DFT results

According to r²SCAN and r²SCAN+rVV10, orthorhombic La₃PSe₆ in Cmc2₁ has an electronic permittivity of 6.87, an ionic permittivity of 6.58, a refractive index of 2.62, a birefringence of 0.052, a reflectance below the gap of 0.201 and an electronic polarisability of 47.7 Å³ per formula unit.